Simulation summary

Compound & Space group & Case & Theory & Mean electron effective mass [electron masses] & lab value \\
\hline
Li$_2$CN$_2$ (lithium cyanamide) & I4/mmm & at 6 GPa & PW91 & 0.70 & - \\
zinc-blende InP & F-43m & +1.5% biaxial strain in the (001) plane, other dimensions held & GLLB-SC & 0.07 & unstrained InP (zincblende, F-43m): electron mass 0.08 m_e (298 K) \\
RbLaS₂ & R3̄m & - & DFT-LDA & 0.59 & - \\
BAlN$_2$ & P3m1 & - & GGA-PBEsol & 0.49 & - \\